| crystal | case | theory | relaxation volume (charge +2, Fermi level at the valence band top) [Å³] | relaxation volume (charge +2, Fermi level at the conduction band bottom) [Å³] | slope of the formation energy with tensile biaxial strain in the (001) plane (charge +2, Fermi level at the valence band top, minimum over orientations) [meV/%] | slope of the formation energy with tensile biaxial strain in the (001) plane (charge +2, Fermi level at the valence band top, maximum over orientations) [meV/%] | slope of the formation energy with tensile strain under uniaxial stress along [110] (charge +2, Fermi level at the valence band top, minimum over orientations) [meV/%] | slope of the formation energy with tensile strain under uniaxial stress along [110] (charge +2, Fermi level at the valence band top, maximum over orientations) [meV/%] |
|---|---|---|---|---|---|---|---|---|
| Si (silicon) | substitutional S next to an interstitial Ni atom, most stable configuration of each charge state | HSE06 | 6.9 | 1.2 | -65 | -33 | -56 | -6 |